beta-RbCrCl3 by r2SCAN+rVV10 (remark: not the ground state) => maximum local spin moment 3.575 μ_B
monoclinic gadolinium oxyorthosilicate (Gd2SiO5) (space group P21/c) by r²SCAN => maximum local spin moment 6.871 μ_B
monoclinic BaCoS2O8 (space group C2/m) by PBEsol+SOC => maximum local spin moment 2.630 μ_B, max. abs. orbital moment on a single atom 0.207 μ_B
cubic Ba2ZrMnO6 (space group Fm-3m) by DD-RSH-CAM (remark: not the ground state) => maximum local spin moment 3.253 μ_B
monoclinic K3LiIrO4 (space group C2/c) by r2SCAN+D3(BJ)-ATM => maximum local spin moment 1.368 μ_B
HfVS2Se2, sheet by HSE12 => maximum local spin moment 1.625 μ_B
trigonal In4Al19GeAs4Sb20 (space group P3m1) by PBEsol+D3 (remark: doubtful: the moment doesn't fit the electron count, so bands are partly filled on this k-mesh) => maximum local spin moment 0.101 μ_B
monoclinic MoGe11N16 (space group P2/m) by HSE => maximum local spin moment 1.268 μ_B
Pt2NiCu3, (001) film, about 11 Å thick (on the ordered crystal's own axes), with Co for the outermost Cu by r²SCAN => maximum local spin moment 2.236 μ_B
monoclinic LiFeAl2O6 (space group C2/m) by r²SCAN (remark: not the ground state) => maximum local spin moment 2.567 μ_B
orthorhombic Rb2VAs2 (space group Ibam) by GGA-PBEsol (remark: doubtful: it relaxed to a cell whose proportions differ from the given one's by over 8%) => maximum local spin moment 1.145 μ_B
NiIn2GeO6 (space group R3) by r2SCAN+rVV10 => maximum local spin moment 1.683 μ_B